Simulation summary

- La24OTe45I [Cm, monoclinic]: r2SCAN meta-GGA density 6.56 g/cm^3, E_hull (compound itself excluded from the hull) 50 meV/atom, atomization energy per atom 4.48 eV per atom, density of states at the Fermi energy 0.14 per eV per atom
- RbYHf2O6 [P21/c, monoclinic]: r2SCAN meta-GGA net spin moment 0.00 Bohr magnetons per atom
- (110)-oriented LiMgRhSn surface [F-43m, cubic]: r2SCAN meta-GGA (remark: on (110), nearest to Rh) r2SCAN E_act for surface dissociation of H2 (gas-phase initial state) 0.1 eV, energy of the H2 dissociation transition state with the r2SCAN functional 0.10 eV
- Sc6Ti20WC26 [R-3m, rhombohedral]: r2SCAN meta-GGA compression modulus 232 GPa
- Sn14Te13S [R3, rhombohedral]: HSEsol formation energy from the elements -0.28 eV per atom
- (001)-oriented Ta2WMo2O14 surface [C2/m, monoclinic]: band alignment in G0W0 (on r2SCAN's bands) G₀W₀ ionisation potential (IP) 9.71 eV, one-shot GW electron affinity at the most stable facet 6.16 eV
- LaPd3Si [P4mm], (111) surface: GGA-PBEsol specific surface energy 1.26 J/m2
- TiSi8N12 [P21/m, monoclinic]: r2SCAN meta-GGA formation energy from the elements -1.28 eV per atom
- Na2Bi2Ti3O10 [Pc, monoclinic]: HSE06 hybrid DFT theoretical Eg (direct) 4.16 eV
- CsAg2VSe4 [Ama2]: r2SCAN+rVV10 density 5.11 g/cm^3, E_hull (compound itself excluded from the hull) 3 meV/atom, atomization energy per atom 3.58 eV per atom
- Mg3Se2S [C2, monoclinic]: r2SCAN+rVV10 theoretical Eg (direct) 3.45 eV
- (11-20)-oriented Li3Ti3Ta5Ir8Si8 surface [R3m, rhombohedral]: r2SCAN meta-GGA electron work function 3.99 eV